Calculations on trimolybdenum phosphide (space group I-42m) with DFT-PBE yield a density ρ of 9.05 g cm⁻³, a decomposition energy (negative if stable) of -21 meV per atom, a cohesion energy of 5.97 eV atom⁻¹ and an electronic DOS g(E<sub>F</sub>) of 0.74 per eV per atom. Measurements on it find a density of 9.07 g/cm³ (tetragonal). Calculations on Th(AsO4)Cl (space group C2/c) with DFT (r2SCAN) yield a V/N of 21.6 Å³/atom. With r2SCAN+U, we obtain for cesium mercury titanium fluoride (Cs2HgTiF6) (space group Fm-3m) a ΔH<sub>f</sub> of -3.09 eV atom⁻¹. Calculations on Pb<sub>2</sub>CuF<sub>6</sub> (space group P2<sub>1</sub>) with DFT (r2SCAN) yield a V/N of 15.9 Å³/atom.